r²SCAN+SOC run on Ru4Al3B2 in P4/mmm finished: density of states within about 0.4 eV of the Fermi energy = 0.255 states/eV per atom
GGA-PBEsol run on HfRhAs, (10-10)-oriented film, about 11 Å thick (on the ordered crystal's own axes), with Cr for the outermost Hf finished: E_vac − EF = 4.4 eV
r²SCAN+D3(BJ)-ATM run on niobium gallium carbide (11-20) in R-3m, 9.4 Å film finished: density of states within about 0.2 eV of the Fermi energy = 0.537 states/eV per atom
r²SCAN run on CaGeTe2 in Pm, Al on the Ge site, 1 in 8 finished: net magnetic moment of the simulation cell (spin only) = 1 μ_B, largest local spin magnetic moment μ_spin = 0.287 μ_B
r²SCAN+D3(BJ)+SOC run on TeSe2 in C2, two-dimensional crystal, 5 layers finished: ionization energy = 5.1 eV
HSE06 run on FrAgS in Cmcm, neutral Fr monovacancy, 24-atom cell finished: calculated widest band gap in the vicinity of the Fermi level = 2.745 eV, calculated E_LUMO − E_HOMO = 0.000 eV
PBEsol+D3(BJ) run on LiZnCl3 in Cmc21, Cu on the Zn site, 1 in 6 finished: net magnetic moment of the simulation cell (spin only) = 1 μ_B, largest local spin magnetic moment μ_spin = 0.472 μ_B
HSE06 run on Pd3Ge4 (11-20) in R-3m, 7.9 Å film (remark: doubtful: it includes the strain energy of another functional's geometry) finished: surface energy per unit area = 0.9 J/m2